First-principles data

tetragonal KCu3O4 (P4/mmm)
functional: r2SCAN+U
magnetic moment per atom: 0.00 μ_B/atom

monoclinic BaInF5 (P2_1/c)
functional: hybrid DFT (HSE06)
calculated lowest direct bandgap: 7.23 eV

cubic Sr2ScAsO6 (Fm-3m)
functional: hybrid DFT (HSE06)
calculated lowest direct bandgap: 5.30 eV

tetragonal Ba3Ru4O16 (P-4)
functional: DFT (r2SCAN)
formation energy from the elements: -1.55 eV per atom

monoclinic TiPdAg2 (P2/m)
functional: DFT (r2SCAN)
remark: the magnetic order is undecided
highest magnetic moment on any atom: 0.75 μ_B
volume magnetization μ0M: 0.00 T
abs((N_↑ − N_↓)/(N_↑ + N_↓)) at EF: 0.00 %
ferromagnetic stabilization energy relative to the lowest competing magnetic order: -1.4 meV per magnetic atom

monoclinic Ag7V8O24 (C2)
functional: DFT (r2SCAN)
crystal density: 4.50 g/cm^3
crystal binding energy relative to isolated atoms: 5.08 eV per atom
DOS(EF): 0.338 per eV per atom

orthorhombic Ca3Ga (Cmcm)
functional: DFT (r2SCAN)
formation energy from the elements: -0.30 eV per atom

(20-21)-oriented wurtzite lithium bromide surface
functional: r2SCAN+rVV10
surface energy σ: 0.34 J m-2

rhombohedral La3O3(OH)Se (R-3m)
functional: optB86b-vdW
crystal density: 5.93 g/cm^3
energy above the convex hull of competing phases: 12 meV atom⁻¹

NdMo2Fe10 (Immm)
functional: DFT (r2SCAN)
crystal density: 8.21 g/cm^3
energy above the convex hull of competing phases: 98 meV atom⁻¹
DOS(EF): 0.68 per eV per atom
measured: NdMo2Fe10 (ThMn12 type, I4/mmm): density = 8.3607 g/cm³ (theoretical density from lattice constants)

trigonal Co2CuTe (P-3m1)
functional: DFT (r2SCAN)
bulk modulus K: 45 GPa

In4Se5 (Pbcm)
functional: r2SCAN+rVV10
crystal density: 5.40 g/cm^3
energy above the convex hull of competing phases: 52 meV atom⁻¹
crystal binding energy relative to isolated atoms: 3.29 eV per atom

orthorhombic LaMoSbO6 (Pnna)
functional: DFT (r2SCAN)
cell volume per atom: 14.8 Å^3/atom

tetragonal thallium(I) tungstate (Tl2WO4) (I4/mmm)
functional: DFT (r2SCAN)
crystal density: 9.43 g/cm^3
energy above the convex hull of competing phases: 83 meV atom⁻¹
crystal binding energy relative to isolated atoms: 5.04 eV per atom
measured: Tl2WO4 (hexagonal): density = 7.854 g/cm³

trigonal Th3Be2GaSi4 (P-3m1)
functional: DFT (r2SCAN)
bulk modulus K: 108 GPa

monoclinic La12CoNi9Ir2Al12 (Pm)
functional: r2SCAN+rVV10
formation energy from the elements: -0.54 eV per atom

Hf2N2IBr (P21/m)
functional: DFT (r2SCAN)
crystal density: 6.90 g/cm^3
energy above the convex hull of competing phases: -3 meV atom⁻¹
crystal binding energy relative to isolated atoms: 5.94 eV per atom

tetragonal Mg11Zn4CrS16 (I4/mmm)
functional: DFT (r2SCAN)
formation energy from the elements: -1.36 eV per atom

trigonal Li14Pt5B10C10 (P3m1)
functional: r2SCAN+D4
calculated band-gap energy: 0.00 eV

orthorhombic indium(III) arsenate (InAsO4) (Pnma)
functional: the Bethe-Salpeter equation (on r2SCAN's bands)
BSE binding energy of the lowest singlet exciton: 0.458 eV
energy of the first bright exciton relative to the lowest singlet exciton: 62 meV
offset above S1 of the lowest singlet exciton that is not optically dark: 0.000 meV
total oscillator strength per unit volume of the lowest-energy bright exciton: 0.20 per nm³
polarization-maximized oscillator strength of the lowest bright excitonic transition: 0.6 per nm³

(114)-oriented tetragonal TbCu2Si2 surface (I4/mmm)
functional: DFT (r2SCAN)
electron work function: 4.01 eV

orthorhombic NaLi10Ca4NbSi4S20 (I222)
functional: r2SCAN+rVV10
formation energy from the elements: -1.47 eV per atom

(111)-oriented tetragonal LiTa3Os4 surface (I4_1/amd)
functional: DFT (r2SCAN)
surface energy σ: 3.32 J m-2

Ca3Sc8ThO16 (P21)
functional: DFT (r2SCAN)
formation energy from the elements: -3.63 eV per atom

Re2Pt2N (P63/mmc), (0001) surface
functional: DFT (r2SCAN)
surface energy σ: 0.90 J m-2

anti-Ruddlesden-Popper Sr4P2O (I4/mmm)
functional: r2SCAN+rVV10
cell volume per atom: 26.1 Å^3/atom

CaYAlO4 (Aem2)
functional: DFT (r2SCAN)
formation energy from the elements: -3.50 eV per atom

trigonal Ni3ZnGaAl (P3m1)
functional: DFT (r2SCAN)
formation energy from the elements: -0.44 eV per atom

Ho2Sn2O7 (Fd-3m)
functional: hybrid DFT (HSE06)
remark: 4f levels left out
calculated band-gap energy: 4.59 eV

Ga2WN4 (I-4)
functional: a learned potential, on a structure that the potential relaxed and DFT didn't
MLIP-relaxed volume (no DFT relaxation): 13.36 Å^3/atom
energy of formation ΔEf from a machine-learned interatomic potential at the geometry optimized with that potential rather than DFT: -0.203 eV per atom
MLP-predicted formation energy with respect to competing phases for a structure relaxed by the MLP only, without DFT: 324 meV atom⁻¹

(100)-oriented cubic KIr4Sb12 surface (Im-3)
functional: r2SCAN+rVV10
surface energy σ: 0.98 J m-2

cubic BaMg3CdTe5 (P2_13)
functional: r2SCAN+rVV10
cell volume per atom: 34.9 Å^3/atom